formula	symmetry	functional	average volume per atom [Å^3/atom]
Ca2Mn9O13	P-1, triclinic	r²SCAN+U	11.2
PrNiB4	I4/mmm, tetragonal	r²SCAN	10.7
CuInGa	Pmmm	r²SCAN	17.9
Ba2Ir2Zn	Immm, orthorhombic	r²SCAN	25.0
C34H28CaN2O8P2	C2, monoclinic	r²SCAN+rVV10	10.1
Sr3Pd2Ag3	Cmcm, orthorhombic	r²SCAN	25.8
Cs2NaMg2H7	I4/mmm, tetragonal	r²SCAN+rVV10	15.5
Ba2YFeO5	Cmc21	r²SCAN+U	16.6
La2ZnSn2	C2/m, monoclinic	r²SCAN	28.6
Ag2IrO4	C2/m, monoclinic	r²SCAN	12.7
YCu3Te3	R-3, rhombohedral	r²SCAN	23.9
Rb4LaNp3O12	C2/m, monoclinic	r²SCAN+U	16.6